When silicon-site lead (Pb_Si) in beta-Si3N4 (charge-neutral) is calculated with PBEsol (partly with r2SCAN force constants) + T-matrix (remark: not checked against measurements; this method makes the pure crystal's conductivity far too high), the lowest resonant phonon-scattering frequency (sharp or broad, from the scattering phase shifts) is 2.4 THz.